First-principles data

| Compound | Case | Functional | Remark | Enthalpy relative to the separated reactants at 298 K [kJ/mol] |
|---|---|---|---|---|
| prereaction adduct in the vapor-phase silylation GaF3 + SiH2Cl2 → Ga(SiHCl2)F2 + HF | S = 0 | PBE0-D3(BJ)//ωB97X-D3(BJ) | not checked against measurements | -54.2 |
| intermediate of the gas-phase abstraction NiCl2 + CH3 → NiCl + CH3Cl | doublet, with both the old and the new bonds | ωB97M-V//ωB97X-D3(BJ) | not checked against measurements; spin-contaminated | -106.3 |
| the reactant complex of the gas-phase ligand exchange Ru(CH3)Cp(CO)2 + AlH3 → RuH(CH3)(CO)2 + AlH2Cp | singlet | PBE0-D3(BJ)//ωB97X-D3(BJ) | not checked against measurements | -49.7 |
| reactant complex of the gas-phase reaction MoH2Cp2 + HOSiH2OSiH2OH → MoH(OSiH2OSiH2OH)Cp2 + H2 | singlet; path: proton relay through the neighboring OH; second reactant: a molecular model of a pair of neighbouring silanols; surface modeled: silica | r2SCAN-D4//ωB97X-D3(BJ) | not checked against measurements | -58.4 |